According to r2SCAN+rVV10, trisilylamine adsorbed on bare rutile SnO2(110) (undissociated, 0.78 molecules/nm²) (remark: at best metastable, as a reacted form is lower in r2SCAN+rVV10) has a sum of the net atomic Bader charges over the adsorbate of 0.35 e and a vacuum level shift upon adsorption of -0.57 eV.
At the r2SCAN+rVV10 level, the etch step (*O)3Si(CH3) + HF(g) + NH3(g) → (*O)3SiF + CH4(g) + NH3(g) (HF replacing CH3, with NH3 as the proton's relay) on amorphous SiO2 with a surface Si-CH3 density of 4.1 nm⁻² (at the silicon atom originally bound to oxygen at 1.61, 1.64 and 1.66 Å and to carbon at 1.84 Å, with the 1.84 Å bond being cleaved, 1.45 nm² slab model) (remark: this method missed its lab check on barriers; a higher saddle may lie on the way; may include the release of crowding strain; one patch of a glass that a learned potential made; one site of one small amorphous model; the saddle covers only a later part of the step) shows an energy barrier from the adsorbed reactants to the transition state of 1.65 eV and a transition state energy ETS referenced to the free reactants of 0.49 eV.
At the DFT (PBEsol) level, polar orthorhombic (Pca2_1) ZrO2, Al on 6.25% of cation sites, compensating O vacancies on 1.56% of O sites, uncompensated O vacancies on 3.12% of O sites (at zero stress, single quasirandom Zr30Al2O61 supercell without domain walls, tensor axes: 1 long axis, 3 along P (P = 0 in fluorite)) (remark: not checked against measurements) shows a stress-form piezoelectric constant (e33) of -1.15 C m⁻², a stress-form piezoelectric constant (e31) of -0.56 C m⁻², a stress-form piezoelectric constant (e32) of -1.22 C m⁻², a stress-form piezoelectric constant (e15) of -0.08 C m⁻² and a stress-form piezoelectric constant (e24) of 1.05 C m⁻².
At the DFT (r2SCAN) level, an O atom (neighbours Zn at 1.97 Å (which has 4 O), In at 2.13 Å (5 O), In at 2.22 Å (4 O), In at 2.35 Å (6 O); 2.66 Å from the defect) at an O vacancy (charge 0; the missing O was bonded to 3 In and 1 Ga; nearest metals In at 2.0 Å, In at 2.1 Å, In at 2.3 Å, Ga at 2.6 Å and In at 3.5 Å) in amorphous 5:1:3 indium-gallium-zinc oxide (remark: not checked against measurements; a learned potential made the glass; it may ionize in a larger cell; with the core hole its sign may differ) shows an initial-state contribution to the O 1s binding energy shift from the average over O atoms in the defect-free film of 0.17 eV and an initial-state ΔBE(O 1s) vs. the same atom without the defect of 0.33 eV.
According to HSE06 on r2SCAN geometries, a Ga atom (bonded to 4 O; to 5 O without the defect; 2.01 Å from the defect) at an O vacancy (charge +2; the missing O was bonded to 1 In, 2 Ga and 1 Zn; nearest metals Ga at 1.9 Å, Ga at 2.0 Å, Zn at 2.1 Å, In at 2.5 Å and Zn at 3.7 Å) in a-InGaZnO4 at a low density of 5.24 g/cm³ (remark: such values missed their lab check; a learned potential made the glass; includes a lasting rearrangement of the glass) has a quadrupole interaction constant C_Q of the ⁷¹Ga nucleus of 24.1 MHz.
At the DFT (r2SCAN) level, an O atom (bonded to 1 In, 1 Ga and 2 Zn; 3.93 Å from the defect) at an O vacancy (charge +2; the missing O was bonded to 1 In, 2 Ga and 1 Zn; nearest metals Zn at 2.0 Å, In at 2.1 Å, Ga at 2.2 Å, Ga at 2.3 Å and In at 3.7 Å) in amorphous In-Ga-Zn oxide (In:Ga:Zn = 3:1:2) (remark: not checked against measurements; a learned potential made the glass; includes a lasting rearrangement of the glass; without the cell's charged background, about 0.2 eV higher per unit of positive charge; with the core hole its sign may differ) shows an initial-state contribution to the O 1s binding energy shift from the average over O atoms in the defect-free film of 0.71 eV and an initial-state ΔBE(O 1s) vs. the same atom without the defect of 0.59 eV.
At the RPBE on rescaled rev-vdW-DF2 geometries level, the Si-terminated tetragonal MoSi2(112) surface with one Si atom at 0.5 Å depth replaced by Mg (remark: the same calculation in rev-vdW-DF2 missed its lab check on pure metals) shows an E_sub (Mg replacing Si, solid Mg and Si as references) of 0.04 eV and a segregation energy E_seg with respect to the same type of site at a depth of 4.4 Å (negative if this site is favoured) of -1.43 eV.
According to ωB97M-V//PBE0-D3(BJ), the gas-phase reaction GeMe3(NHiPr) → GeMe3(NH2) + propene (remark: not checked against measurements) has an enthalpy of reaction at 298 K of 65.0 kJ mol⁻¹, a ΔGr at 298 K and 1 bar of 11 kJ mol⁻¹, a ΔGr at 500 K and 1 bar of -27 kJ mol⁻¹ and a ΔGr at 700 K and 1 bar of -66 kJ mol⁻¹.